I4/mmm In(110)/Pnma Ni2Ge(100) / r²SCAN+rVV10 / ideal work of separation (W_sep): 2.05 J m⁻² / shortest nearest-neighbour distance across the interface: 2.59 Å / contact potential difference V_CPD: -0.82 eV
monolayer GaTe on Mo(111) / r²SCAN+rVV10 (remark: the sheet didn't stay whole) / energy per unit area to separate the interface into unrelaxed slabs: 3.534 J m⁻² / interface distance d: 1.438 Å / contact work function: 4.130 eV / vacuum-level shift ΔE_vac upon sheet adsorption: 0.608 eV
I-42d SiO2(110) on R-3m CaCN2(01-12) / r²SCAN+rVV10 / ideal work of separation (W_sep): 1.02 J m⁻² / shortest nearest-neighbour distance across the interface: 1.75 Å / dipole-induced potential shift at the interface: 1.32 eV
Fm-3m Ir2P(100) on a Fd-3m Ge(100) substrate / r²SCAN+rVV10 with HSE06 band edges (remark: this method failed a lab check: a barrier's change between two metals on one substrate) / barrier height Φ_Bn: 0.38 eV / barrier height Φ_Bp: 0.29 eV
Fm-3m CeO2(111)/Cmc21 Rb2S3(110) / r²SCAN+rVV10 / ideal work of separation (W_sep): 0.39 J m⁻² / shortest nearest-neighbour distance across the interface: 2.64 Å / dipole-induced potential shift at the interface: 1.06 eV
Hf2Ni on Ge(001) / r2SCAN / interfacial energy σ: 0.08 J m⁻²
P-6m2 MoP(10-10)/F-43m BAs(110) / r²SCAN+rVV10 / shortest nearest-neighbour distance across the interface: 1.92 Å / dipole-induced potential shift at the interface: 0.34 eV
Cm InGa3N4(010) [wurtzite (11-20)]/Cm AlGa3N4(010) [wurtzite (11-20)] heterojunction / r²SCAN+rVV10 with HSE06 band edges / valence band lineup (InGa3N4 measured from AlGa3N4): 0.45 eV / conduction band lineup (InGa3N4 measured from AlGa3N4): -1.10 eV